crystal & system & method & remark & result \\
\hline
interstitial oxygen close to the interface of SiO$_2$ with the (11$\bar{2}$0) face of 4H-SiC & 1.7 Å into the amorphous SiO2 from interface 1, bonded to 1 O + 1 Si at charge 0, bonded to 2 Si at charge -2, Fermi level at the VBM of 4H-SiC, against O2 molecules & r2SCAN meta-GGA & one site in one model; its rebonding leaves an atom further out short of a bond; its depth differs with its charge; not checked against measurements & defect formation energy in charge state -1 0.53 eV; defect formation energy in charge state -2 1.98 eV \\
CH$_3$OH on O-precovered Ru(10$\bar{1}$5) (8.9 O/nm²) & A = 1.35 nm² & rev-vdW-DF2 & the search may have missed a lower arrangement of the layer & net QTAIM charge on the adsorbate 0.14 e; adsorption-induced work function change -0.57 eV; highest harmonic vibrational frequency of the adsorbate 3366 1/cm \\
diamond(111) surface, elsewhere covered by H & reaction Br* + H* → HBr(g) (recombinative desorption) at two neighbouring top atoms (C-Br and C-H), simulation cell of area 0.88 nm² & r2SCAN+rVV10 & a structure isn't fully relaxed & μ$_{after}$ − μ$_{before}$ for the surface in this step (per cell, outward component, without any gaseous product) 0.14 e Å \\
Al replacing Ti at the (131) twin boundary of C54-type TiSi$_2$ & areal solute density 2.74 atoms/nm², lattice parameters ordered a < b < c & LAK + Landauer transport & the same calculation in r2SCAN missed its lab check on pure metals' clean boundaries; may not be converged & solute-induced increase in specific grain boundary resistance 0.080 fΩ m²; ASR (area-specific resistance) 1.99 fΩ m²; 1 − T̄ (T̄ = mean electron transmission probability) 55.5 %; G/A (Landauer) 0.2793 ×10¹⁵ S/m² \\
gaseous Mo(CH3C(CH2)(CH3)N)((CH3)3CN)Cl2 & - & ωB97M-V//ωB97X-D3(BJ) & a species has a lower, rearranged form & multiplicity of the electronic ground state 2 \\
Cu monomer at a close-packed step on V(110) & - & DFT (PBEsol) & the same calculation in r2SCAN+rVV10 missed its lab check on barriers & terrace migration energy for hopping, upper terrace 0.225 eV; barrier to adatom hopping along the ascending step edge, on the lower terrace side 0.272 eV; E$_a$ for step descent by hopping (initial state at the upper step edge) 0.768 eV; ΔE$_{ES}$ for the hopping mechanism, E$_{TS}$(descent) − E$_{TS}$(terrace) 0.692 eV; saddle-point energy for step descent by exchange relative to the terrace-diffusion saddle point 0.424 eV \\
the reaction Ir(EtCp)(cod)* → Ir(EtCp)* + cod* on Ir(111) precovered with 3.7 CO per nm² & 1.61 nm² cell, cod: 1,5-cyclooctadiene & r2SCAN+rVV10//rev-vdW-DF2 & the same calculation in rev-vdW-DF2 missed its lab check on clean surfaces' barriers; the barrier may be too high, as the path starts above the reactants' lowest state; a lower path, on which other bonds change too, may exist; DFT didn't follow the whole path; it binds differently on the clean surface; the clean surface's value is doubtful & ΔE$_a$,app (covered − clean), with gas-phase reference states 0.05 eV \\
Ti(N(CH3)2)2Cl2 adsorbed on Al-terminated Al3Ti(110) precovered with 17.9 Ti per nm² & A = 1.4 nm² & rev-vdW-DF2 & the surface itself rearranges; the program warned about an electronic state; the layer rearranges into a lower form than its reference; it may split as it lands & adsorption-induced work function change -0.34 eV; highest harmonic vibrational frequency of the adsorbate 2970 1/cm \\
amorphous InGaZnO_x (In/Ga/Zn molar ratio 2/3/1) & O atom (bonded to 1 In and 2 Ga at 1.82 to 2.26 Å) (the lower in coupling of 2 such), pristine, quenched model 3 & r2SCAN with semicore states & such values missed their lab check; a learned potential made the glass & C_Q(¹⁷O) 4.89 MHz \\
reaction Co(CH3CH(CH2)CH3)(tmeda)Cl* → Co(tmeda)Cl* + CH3CH(CH2)CH3* on Al/Co-terminated CoAl(110) & tmeda: tetramethylethylenediamine & harmonic transition-state theory on rev-vdW-DF2 & this method missed its lab check on barriers; a bond is so stretched that an adsorbate may be little more than its pieces; no saddle was found on the path; further bonds break past the saddle & log10 of the forward rate coefficient in s⁻¹ at 200 °C 12.4; log10 of the forward rate coefficient in s⁻¹ at 300 °C 12.5; log10 of the forward rate coefficient in s⁻¹ at 400 °C 12.7 \\
am-Ta$_2$O$_5$ with a surface OH concentration of 4.7 per nm² & surface O atom (bonded to 2 Ta, and to Al of the adsorbate; 1.7 Å below the adsorbate-free surface's top heavy atom) beside the adsorbed product of the step O-AlMe(OiPr)* + H2O → O-Al(OH)(OiPr)* + CH4 (earlier: AlMe2(OiPr) monomer binds at O-H and loses Me as CH4), adsorbate coverage of 0.79 per nm² & PBEsol ΔSCF on r2SCAN+rVV10 geometries & its lab check passed, but had no case like this; one small patch, and a learned potential made the glass; the surface is metastable, as it has a lower form; the product may have lower forms & O 1s binding energy (referenced to the vacuum level of the adsorbate-free surface, calibrated to one measured line) 535.44 eV; ΔBE(O 1s) vs. the substrate peak 0.10 eV \\
an α-In2Se3-type monolayer of In2Se2Te (Se-In-Se-In-Te from the bottom) & the polar form is the one with its fourfold metal below, in the reversed form with its fourfold metal above, on the polar form's lattice & r2SCAN meta-GGA & not checked against measurements & VBM relative to the vacuum level above -5.301 eV; E$_{CBM}$ w.r.t. the vacuum above the top surface -3.558 eV \\